Task: estimate the MACE-MPA-0 (machine-learned potential) result for a (11-20) slab of Hf2NZn (R-3m) (d_slab = 8.0 Å).
Answer: E_surf 1.75 J m⁻²